Computed values

BiSb3Te6 (space group R3m), +1% uniaxial strain along [1-100], other dimensions held
functional: PBE+D3(BJ)
avg. NN distance r_NN: 3.052 Å
minimum first-shell distance around Bi: 3.063 Å
distance from Bi to its farthest first-shell neighbor: 3.243 Å

trigonal PtSSe (space group P3m1, trigonal), +2% uniaxial strain along [1-100], other dimensions held
functional: PBE+D3(BJ)
avg. NN distance r_NN: 2.461 Å
minimum first-shell distance around S: 2.423 Å
distance from S to its farthest first-shell neighbor: 2.453 Å

monoclinic ordered Ge0.5Si2.5N4 (space group Pm, monoclinic), +6.75% shear strain between [010] and [001]
functional: DFT-PBEsol
avg. NN distance r_NN: 1.742 Å
minimum first-shell distance around N: 1.720 Å
distance from N to its farthest first-shell neighbor: 1.832 Å

orthorhombic Ba2SrHf3O9 (space group Amm2, orthorhombic), on the lattice of Ba2SrTi3O9
functional: DFT-PBEsol
avg. NN distance r_NN: 2.138 Å
average nearest-neighbor distance at the 6-coordinate Hf site: 1.982 Å

monoclinic Hg5ZnS5Se (space group P2, monoclinic), on the lattice of Cd5ZnS5Se
functional: DFT-PBEsol
avg. NN distance r_NN: 2.446 Å
average nearest-neighbor distance at the 4-coordinate Hg site: 2.550 Å

trigonal HfNb2N3 (space group P-3m1, trigonal), on the lattice of HfZr2N3
functional: DFT-PBEsol
avg. NN distance r_NN: 2.261 Å
average nearest-neighbor distance at the 6-coordinate Nb site: 2.269 Å

Fe (space group Fm-3m)
functional: DFT-PBEsol
avg. NN distance r_NN: 2.410 Å
a: 3.408 Å
average nearest-neighbor distance at the 12-coordinate Fe site: 2.410 Å
experimental value: a = 3.59 Å (fcc, metastable fcc phase)

trigonal InAl2Sb3 (space group P3m1, trigonal), on the lattice of InGa2Sb3
functional: DFT-PBE
avg. NN distance r_NN: 2.716 Å
average nearest-neighbor distance at the 4-coordinate Al site: 2.721 Å

WSTe, ultrathin sheet
functional: DFT-PBE
avg. NN distance r_NN: 2.538 Å
thickness between the outermost atoms: 3.394 Å
a: 3.366 Å
average nearest-neighbor distance at the 6-coordinate W site: 2.585 Å

MoSSe, ultrathin sheet, +1.6% uniaxial strain in its plane, at right angles to a shortest lattice vector
functional: DFT (LDA)
avg. NN distance r_NN: 2.425 Å
thickness between the outermost atoms: 3.201 Å
minimum first-shell distance around Se: 2.500 Å
distance from Se to its farthest first-shell neighbor: 2.513 Å
in-plane transverse strain: -0.333 %

monoclinic SnGeSSe (space group Pm, monoclinic), +2.25% shear strain between [010] and [100]
functional: rev-vdW-DF2
avg. NN distance r_NN: 2.589 Å
minimum first-shell distance around Se: 2.608 Å
distance from Se to its farthest first-shell neighbor: 2.810 Å

BaSeO4 (space group F-43m), on the lattice of BaSO4
functional: DFT-PBEsol
avg. NN distance r_NN: 1.859 Å
average nearest-neighbor distance at the 4-coordinate Se site: 1.632 Å

hexagonal LiBaP (space group P-6m2, hexagonal), on the lattice of LiBaAs
functional: DFT-PBE
avg. NN distance r_NN: 2.909 Å
average nearest-neighbor distance at the 3-coordinate P site: 2.620 Å

hexagonal CaPt2Al9 (space group P6/mmm, hexagonal), +2% biaxial strain in the (0001) plane, other dimensions held
functional: DFT-PBE
avg. NN distance r_NN: 2.668 Å
minimum first-shell distance around Ca: 3.539 Å
distance from Ca to its farthest first-shell neighbor: 3.539 Å

rhombohedral HfTaC2 (space group R-3m, rhombohedral), on the lattice of HfZrC2
functional: DFT-PBE
avg. NN distance r_NN: 2.324 Å
average nearest-neighbor distance at the 6-coordinate Ta site: 2.307 Å

cubic NbCoPb (space group F-43m, cubic), +4.5% biaxial strain in the (110) plane, other dimensions held
functional: DFT-PBEsol
avg. NN distance r_NN: 2.622 Å
minimum first-shell distance around Nb: 2.604 Å
distance from Nb to its farthest first-shell neighbor: 2.728 Å